Calculated properties

[PBE0-D3(BJ)] gaseous GaH3(NCMe), NCMe: acetonitrile: μ = 7.47 D, energy of the highest occupied molecular orbital = -7.30 eV, theoretical E_LUMO − E_HOMO = 6.55 eV, E_ZPVE = 176.1 kJ/mol, S°(298 K) = 343 J/(mol K), harmonic vibrational frequency of the most intense IR band = 1934 cm^-1
[ωB97M-V without VV10//ωB97X-D3(BJ)] gaseous FeI(CO)2, name: dicarbonyliodoiron: molecular dipole moment = 4.46 D
[scalar-relativistic r2SCAN] single gas-phase pair of neutral Rb and Ag atoms, most stable electronic state found, plus sign indicates excess positive charge on the Ag side: electric dipole moment μ(r = 0.7 Å) = -4.47 D, electric dipole moment μ(r = 0.8 Å) = -3.24 D, electric dipole moment μ(r = 0.9 Å) = -3.08 D, electric dipole moment μ(r = 1 Å) = -3.56 D, electric dipole moment μ(r = 1.1 Å) = -4.14 D, electric dipole moment μ(r = 1.2 Å) = -4.69 D
[ωB97X-D3(BJ)] gaseous quartet Rh(NH2NH)F5 (remark: a species has a lower, rearranged form; a species is a high-lying quartet, not what would really form): molecular dipole moment = 8.55 D
[PBE0-D3(BJ)] gaseous W(NH2)5: μ = 0.22 D, energy of the highest occupied molecular orbital = -5.32 eV, theoretical E_LUMO − E_HOMO = 3.99 eV, E_ZPVE = 336.5 kJ/mol, S°(298 K) = 415 J/(mol K), harmonic vibrational frequency of the most intense IR band = 578 cm^-1
[ωB97M-V without VV10//ωB97X-D3(BJ)] gaseous SnF2Br2, name: dibromodifluorotin: molecular dipole moment = 2.08 D
[PBE0-D3(BJ)] gaseous Sb(NMe2)2: μ = 0.35 D, energy of the highest occupied molecular orbital = -4.67 eV, theoretical E_LUMO − E_HOMO = 2.66 eV, E_ZPVE = 427.1 kJ/mol, S°(298 K) = 435 J/(mol K), harmonic vibrational frequency of the most intense IR band = 2965 cm^-1
[ωB97M-V without VV10//ωB97X-D3(BJ)] gaseous PtH, name: platinum monohydride: molecular dipole moment = 1.50 D